Q: What does GGA-PBEsol give for the (11-20) surface plane of CoFe2 (P-6m2) (4.9 Å thick) (remark: doubtful)?
A: The mean distance to the nearest neighbour is 2.334 Å, the distance between the film's outermost nuclei is 3.871 Å and the shortest distance between two atoms is 2.320 Å.

Measurements on In2O3 (Ia-3) find an electron affinity of 4.5 eV.
Q: What does r²SCAN+D3(BJ)-ATM give for the (11-20) surface plane of In2O3 (R-3) (8.3 Å thick)?
A: The electron affinity is 5.40 eV.

Q: What does SCAN+rVV10 give for a Mg_{Ga}× center in GaMgPd (I4mm) (27-atom cell, chemical potentials of the pure elements) (remark: doubtful: it includes the strain energy of another functional's geometry)?
A: The formation energy is 0.11 eV.

Task: estimate the HSE result for the (101) surface of ZrCo2Ni4 (I4/mmm) (11.0 Å film).
Answer: magnetic moment 0.85 μB/atom

Q: What does r²SCAN give for the (111) surface plane of Co (Fm-3m) (4.0 Å thick)?
A: The density of states within about 0.2 eV of the Fermi level is 0.588 states/eV per atom, the spin polarisation near the Fermi level is -55.34 %, the largest spin moment on one atom is 1.980 μB and the orbital moment of the most magnetic element is 0.086 μB.

Q: What does r²SCAN give for the (010) surface plane of Hf2SiZn (P2_1/m) (9.2 Å thick)?
A: The calculated band gap is 0.00 eV.

Q: What does HSE give for a V_{Sc}× center (site 3 of 3) in S5Sc5Si (C2/m) (44-atom simulation cell)?
A: The density of states within about 0.4 eV of the Fermi level is 0.105 states/eV per atom.

Task: estimate the r²SCAN+D3(BJ) result for VMo2NbS8 (Cm).
Answer: density of states within about 0.4 eV of the Fermi level 0.498 states/eV per atom

Task: estimate the r²SCAN result for a neutral Ta interstitial in Ba3TaSn2O9 (P4/mmm) (30-atom cell).
Answer: largest shift of a host atom 1.624 Å

Task: estimate the mBJ result for an As_{Ge} center in GeInO3 (P-31m) (1 out of 6).
Answer: calculated widest gap near the Fermi level 2.755 eV and calculated gap between filled and empty levels 0.000 eV

Q: What does PET-OMat-S (machine-learned potential) give for the (110) surface of SrY4Se5 (C2/m) (7.7 Å film)?
A: The surface energy is 0.77 J/m2.

Task: estimate the LDA result for Ga2OSc6 (Fm-3m).
Answer: Poisson's ratio (Hill average) 0.276, longitudinal speed of sound in a polycrystal 5.845 km/s, transverse speed of sound in a polycrystal 3.250 km/s and elastic Debye temperature 416.4 K

Q: What does SOGGA give for LaPdZn2Si (Imm2)?
A: The density of states within about 0.4 eV of the Fermi level is 0.529 states/eV per atom.

Q: What does r²SCAN give for a Br_{Se} center in a sheet of NiSe2 (dopant: Br, 5.56%)?
A: The electron affinity is 5.13 eV.

Q: What does LDA give for a V_{Zr}× center in CrGeZr (P31m) (27-atom simulation cell)?
A: The density of states within about 0.4 eV of the Fermi level is 0.773 states/eV per atom, the spin polarisation near the Fermi level is -9.41 %, the net spin moment of the cell is 19.05 μB and the largest spin moment on one atom is 2.720 μB.

Task: estimate the GGA-PBEsol result for a slab model of the (110) surface of ordered Ba0.75Ca0.25 (thickness ≈ 14 Å).
Answer: lattice constant a 6.754 Å, lattice constant b 9.373 Å, mean distance to the nearest neighbour 3.971 Å and height between the outermost atoms 10.27 Å

Q: What does AM05 give for the (110) surface plane of AuCuPt4 (P4/mmm) (5.9 Å thick)?
A: The work function is 5.37 eV.

Q: What does r²SCAN give for a Pt_{Zr}× center (15-fold site) in PtRh2Zr5 (Fmmm) (32-atom cell, chemical potentials of the pure elements)?
A: The formation energy is -1.04 eV.

Q: What does HSE give for FrRb3Te2 (P-4m2)?
A: The calculated widest gap near the Fermi level is 2.347 eV and the calculated gap between filled and empty levels is 2.347 eV.

Task: estimate the r²SCAN+SOC result for a Sb_{Si} center (8-fold site) in CaNi4Si6 (I-42m) (1 out of 18) (remark: doubtful: it includes the strain energy of another functional's geometry).
Answer: substitution energy 0.94 eV

Q: What does GGA-PBEsol give for the (11-20) surface plane of Rh3SbZn2 (P-3m1) (8.7 Å thick)?
A: The density of states within about 0.2 eV of the Fermi level is 0.484 states/eV per atom.

Task: estimate the vdW-DF-cx result for the (110) surface plane of AgPd2Zr (P4/mmm) (4.8 Å thick).
Answer: density of states within about 0.2 eV of the Fermi level 0.400 states/eV per atom

Q: What does r²SCAN give for a neutral Sn vacancy in Y2InSn2 (P4/mbm) (30-atom cell)?
A: The density of states within about 0.4 eV of the Fermi level is 0.468 states/eV per atom.

Task: estimate the PET-MAD-S 1.6 (machine-learned potential) result for Pb2SrTe3 (Immm).
Answer: bulk modulus 39 GPa

Q: What does GGA-PBEsol give for NO2Ti6 (P4_2/mnm)?
A: The volume is 12.0 Å³/atom.

Q: What does GGA-PBEsol give for ScInMnSe3 (Cmcm) (remark: not the ground state)?
A: The formation energy is -0.87 eV/atom.

Q: What does HSE give for the (010) surface plane of Au9Sn (C2/m) (8.3 Å thick) (remark: doubtful: it includes the strain energy of another functional's geometry)?
A: The surface energy is 0.87 J/m2.

Task: estimate the HSE result for the (100) surface of BaSrSi (Pnma) (16.8 Å film).
Answer: calculated band gap 0.46 eV

Task: estimate the PET-OMAD-S (machine-learned potential) result for the (101) surface of LaSc5Zn4 (P4/mmm) (6.5 Å film).
Answer: surface energy 1.34 J/m2

Q: What does r²SCAN give for a V_{Ni}× center (site 2 of 3) in Ni2RhTa (Amm2) (32-atom simulation cell)?
A: The mean outward shift of the defect site's first shell of neighbours is -0.014 Å and the largest shift of a host atom is 0.048 Å.

Q: What does WC give for the (010) surface plane of AlSb (Cm) (9.6 Å thick) (remark: doubtful: it includes the strain energy of another functional's geometry)?
A: The surface energy is 0.39 J/m2.

Q: What does rVV10 give for Bi substituting for Sn in PbSnS3 (Pnma) (1 in 8)?
A: The substitution energy is 1.04 eV.